Calculated properties

AsC2Hf4 [Cmcm, #63]
functional: r2SCAN
interband imaginary permittivity ε″ at 3 eV: 11
interband imaginary permittivity ε″ at 5 eV: 9.6

Al2BGdOs2 [P4/mmm, #123]
functional: r2SCAN
magnitude of CQ(Al): 3.66 MHz
highest nuclear quadrupole resonance frequency of aluminum: 1.10 MHz
boron electric field gradient (Vzz): 1.87 ×10²¹ V/m²
electric field gradient asymmetry η at the boron nucleus: 0.00
magnitude of CQ(B): 1.83 MHz
highest nuclear quadrupole resonance frequency of boron: 0.916 MHz

CdF6Tc [R-3, #148]
functional: r2SCAN
average Bader volume per Cd atom: 14.3 Å^3
average Bader volume per Tc atom: 10.4 Å^3
average Bader volume per F atom: 15.1 Å^3

IrTc3 [P6_3/mmc, #194]
functional: r2SCAN
technetium electric field gradient (Vzz): -3.40 ×10²¹ V/m²
electric field gradient asymmetry η at the technetium nucleus: 0.77
magnitude of CQ(Tc): 10.6 MHz
highest nuclear quadrupole resonance frequency of technetium: 1.68 MHz

β-BO3Yb
functional: r²SCAN shifted to the HSE06 gap
refractive index n (λ → ∞): 1.73
ε∞: 2.99
n(589 nm): 1.75
long-wavelength birefringence: 0.072
birefringence at a wavelength of 589 nm: 0.078
Abbe coefficient: 52
measured: BO3Yb (phase not stated): refractive index = 1.822 (at 589 nm, greatest principal value)

La4RuIr [Cmmm]
functional: r2SCAN
real relative permittivity (n² − k²) at 633 nm: -2.6
imaginary permittivity ε″ at 633 nm: 18

NbC [P63/mmc]
functional: r2SCAN
niobium 4d occupation number per atom: 3.9
carbon 2p occupation number per atom: 3.3
mean energy of the filled carbon 2p states measured from the Fermi level: -4.43 eV

Ca3Pd2Sb2 [Pbcm, #57]
functional: r2SCAN
palladium 4d occupation number per atom: 9.6
mean energy of the filled palladium 4d states measured from the Fermi level: -3.33 eV
antimony 5s occupation number per atom: 1.7
mean energy of the filled antimony 5s states measured from the Fermi level: -10.01 eV
antimony 5p occupation number per atom: 4.5
mean energy of the filled antimony 5p states measured from the Fermi level: -3.06 eV

AlIr3Ti2 [Cmmm, #65], 193Ir Mössbauer spectrum
functional: r2SCAN
site-averaged isomer shift δIS (rel. to Ir metal): 0.71 mm/s

BaCl6CsU [P-31c, #163]
functional: r²SCAN+U
modulus of the U atomic spin moment with SO coupling: 2.62 μ_B
net spin magnetisation including spin-orbit coupling: 2.90 μB per formula unit

BrCrLi6O5 [I-4m2, #119]
functional: r²SCAN+U
mean Bader effective charge QB of Li: 0.90 e
mean Bader effective charge QB of Cr: 2.07 e
mean Bader effective charge QB of Br: -0.87 e
mean Bader effective charge QB of O: -1.31 e

HgNpO8S2 [P-3m1, #164]
functional: r²SCAN+rVV10 shifted to the HSE06 gap
calculated absorption onset energy minus bandgap: 0.04 eV
direct-transition absorption onset at α = 10 × 10⁴ cm⁻¹: 2.17 eV
maximum theoretical PV efficiency for a 0.5-micrometer-thick absorber (direct absorption only): 27.8 %

AuC2SnZr4 [P-6m2, #187]
functional: r2SCAN
real relative permittivity (n² − k²) at 633 nm: 7.0
imaginary permittivity ε″ at 633 nm: 15

C13H13AgN2O2S [P-1]
functional: HSE06
calculated minimum direct band gap: 3.93 eV
calculated band gap including spin-orbit coupling: 3.60 eV

wurtzite BrLi
functional: r²SCAN shifted to the HSE06 gap
direct-transition absorption onset at α = 1 × 10⁴ cm⁻¹: 6.20 eV
calculated absorption onset energy minus bandgap: 0.04 eV
direct-transition absorption onset at α = 10 × 10⁴ cm⁻¹: 6.81 eV
optical absorption coefficient for vertical transitions at a wavelength of 589 nm: 0.00 per μm
maximum theoretical PV efficiency for a 0.5-micrometer-thick absorber (direct absorption only): 0.0 %

Ca2Ga [Pnma]
functional: r2SCAN
remark: metallic, and in good metals electrons carry most of the heat
ratio of bulk modulus to shear modulus: 1.79
longitudinal wave velocity: 4.37 km/s
transverse sound velocity: 2.47 km/s
mean sound speed: 2.75 km/s
θD: 266 K
minimum lattice thermal conductivity: 0.55 W m-1 K-1